DFT results

At the HSE12s level, BiSnIn (11-20) (No. 156) (6.8 Å film) (remark: doubtful: it includes the strain energy of another functional's geometry) shows a surface formation energy of 0.25 J m-2.
According to vdW-DF2, Hf4CN (110) (No. 109) (10.7 Å film) (remark: doubtful: it includes the strain energy of another functional's geometry) has a surface formation energy of 1.99 J m-2.
According to PBEsol, NiCoSi2 (001) (No. 4) (4.4 Å film) has a surface formation energy of 1.60 J m-2.
At the HSE06 level, Sn2PtLa2 (010) (No. 12) (9.3 Å film) (remark: doubtful: it includes the strain energy of another functional's geometry) shows a surface formation energy of 1.21 J m-2.
At the PET-OMAD-S (machine-learned potential) level, the (11-20) surface of KBiSeTe (R3m) (4.4 Å film) shows a surface formation energy of 0.23 J m-2.
According to PBEsol, AlTaB (001) (No. 63) (4.6 Å film) has a surface formation energy of 2.73 J m-2.
At the PET-OMat-S (machine-learned potential) level, the (11-20) surface of SnGe3 (R-3) (10.3 Å film) shows a surface formation energy of 0.53 J m-2.
According to PBEsol, the (11-20) surface of CaZnPH (P63mc) (6.0 Å film) has a surface formation energy of 0.85 J m-2.